r2SCAN+rVV10 predicts that CdCsRbSe4Si [I222] has a G of 12 GPa and a Young's modulus of elasticity of 31 GPa.

evGW0 gives YMgO2F [R3m] a calculated electronic band gap of 6.7 eV.

perturbation theory (r2SCAN) predicts that rhombohedral GeTe (temperature: 900, bands: hse06, carriers: electrons, doping: 19) has an ε∞ (AMSET input) of 36.9.

r2SCAN meta-GGA gives B2BeO4 [P21/c] a B0 of 203 GPa.

r2SCAN+rVV10 gives HgS4Tl2 [I-42m] a mean atomic volume of 26 Å^3/atom.

r2SCAN meta-GGA predicts that wolframite-type MnMoO4 has a B0 of 130 GPa.

r2SCAN meta-GGA gives CaO6Ta3 [Immm] a formation energy of -2.9 eV/atom.

r2SCANh gives CaH12IrReY2 [R3m] a net magnetic moment μ of 0.0 μB per atom.

r2SCAN meta-GGA gives HOTm [F-43m] (temperature: 300) a largest principal value of the r2SCAN BTE lattice thermal conductivity tensor at 300 K of 37.02 W m⁻¹ K⁻¹, a Tr(κL)/3 of the isotopically pure material at 300 K (BTE, r2SCAN functional) of 37.04 W m⁻¹ K⁻¹, a τ_4ph⁻¹/τ_tot⁻¹ for heat-carrying modes (r2SCAN-BTE, T = 300 K) of 7.5 %, a phonon mean free path at 50% cumulative lattice thermal conductivity at 300 K (BTE, r2SCAN) of 99.2 nm, a lattice thermal conductivity along the a axis at 300 K from the Boltzmann transport equation with r2SCAN of 37.02 W m⁻¹ K⁻¹ and a b-axis κl at T = 300 K obtained by solving the BTE with the r²SCAN functional of 37.02 W m⁻¹ K⁻¹.

r2SCAN meta-GGA gives As10Be10MgMn4 [C2/m] a G of 49 GPa and a Young's modulus of elasticity of 122 GPa.

r2SCAN meta-GGA predicts that Hf8Os7Re [Pm-3m] has a net magnetic moment μ of 0.0 μB per atom.

r2SCAN meta-GGA gives the (01-18) surface of Rh3Bi2 [R-3m] a surface energy γ of 1.0 J/m².

the Boltzmann equation for a metal (r2SCAN, scaled by Ziman's formula, with PBEsol's spin-orbit correction) predicts that CuHg3Pd5 [I4mm] (spin-orbit: if heavy) has a Ziman resistivity ρe-ph at T = 77 K (r²SCAN plus SOC correction, if any) of 0.77 μΩ·cm.

HSE06 hybrid DFT predicts that CF20In5N2O4Ta5 [Cm] has a static relative permittivity of 27.

r2SCAN meta-GGA predicts that Au2InLi4Sn [I-42d] has a width of the transparency window above the lowest plasmon of 0.00 eV, a hyperbolic window width ΔE of 0.00 eV, a CIELAB chroma C*ab of 61, a color coordinate L* of 90, an a* (redness/greenness) of -12 and a b* of 59.

r2SCAN meta-GGA predicts that BeLi6O4 [C2/c] has a theoretical density of 2.21 g/cm^3, a formation energy with respect to competing phases of 51 meV atom⁻¹ and a cohesive energy per atom of 4.36 eV/atom.